Simulation summary

ωB97M-V//ωB97X-D3(BJ) run on gas-phase dissociation Ru(CO)(PMe3)⁺ → Ru(CO) + PMe3⁺ (remark: not checked against measurements) finished: fragmentation energy at 0 K = 3.67 eV
rev-vdW-DF2 run on F substituting for one Ti atom 4.2 Å beneath the Si-terminated (021) surface of C49-TiSi2, axes a < c < b, F relaxes off the site (remark: the real surface would probably be partly covered by its own adatoms) finished: z(F) − z(top atoms of clean surface) = -4.32 Å, off-site displacement of F = 1.14 Å, distance between F and the closest Si atom = 1.86 Å, net Bader charge of F = -0.96 e, max. host atom displacement = 0.28 Å
transition-state theory on rev-vdW-DF2//r²SCAN+rVV10 run on bare TiN(100), reaction MeSH → SMe* + H* (by S-H scission, with the H going to the surface's N; MeSH = methanethiol), 1.16 nm² cell, gas at 10 Pa (remark: this method missed its lab check on sticking probabilities; with estimated vibrations) finished: log10 of the first-order rate constant for reaction of the adsorbed species, in s⁻¹, at 250 °C = 10.5
r²SCAN on HSE06 geometries run on beta-Si3N4 (P63/m), Fe on Si's site, charge +1, spin 5/2, about Cs symmetry, nucleus: Si with 4 N at 1.72 to 1.74 Å, 3.1 Å from the atom with the most spin, mean of 2 alike (remark: a state with opposed spins is lower; not HSE06's ground state) finished: N↑ − N↓ in the atom's Voronoi cell = 0.014 electrons
ωB97M-V//ωB97X-D3(BJ) run on gaseous InMe2Cl, name: chlorodimethylindium finished: C(2p) character of the hole left by vertical ionisation = 59 %, Cl(3p) character of the hole left by vertical ionisation = 27 %, In(5p) character of the hole left by vertical ionisation = 4 %, rms radius of the hole orbital for vertical ionization = 2.3 Å
r²SCAN+rVV10 on rescaled rev-vdW-DF2 geometries run on Ge in place of one Ir atom in the top plane of the stepped Ir(211) surface (remark: the same calculation in rev-vdW-DF2 missed its lab check on pure metals) finished: formation energy of substitutional Ge on the Ir site (referenced to the elemental solids) = -1.96 eV, solute segregation energy (zero at the corresponding site 4.6 Å deep, negative where this site is more stable) = -2.48 eV
ωB97M-V/SMD//B3LYP-D4 run on aqueous cleavage of the B-O bond of [B(OH)F2-OSiH3]⁻ (a cluster model of borosilicate glass) by water, 3 further explicit waters, in pure water, dissociative path (remark: this method missed its lab check; no saddle was found, so a constrained structure stands in for it) finished: electronic energy of the first transition state relative to the separated reactants (B-O breaks) = 68.3 kJ/mol, TS2 electronic energy referenced to the free reactants (B-O bond-forming step) = 53.9 kJ/mol
PBEsol on HSE06 geometries run on ordered Hf0.5Zr0.5O2 (Pc), silicon-on-hafnium substitution (Si_Hf), polar orthorhombic phase, Hf and Zr in alternate (001) planes, charge -1, spin 1/2, about C1 symmetry, nucleus: O with 1 Si at 1.69 Å and 2 Zr at 2.09 to 2.27 Å, 1.69 Å from the atom with the most spin finished: ¹⁷O A_iso = -33.3 MHz, ¹⁷O anisotropic hfi parameter (A∥ − a)/2 = -6.06 MHz, quadrupolar coupling constant χ of oxygen-17 = -3.17 MHz, N↑ − N↓ in the atom's Voronoi cell = 0.040 electrons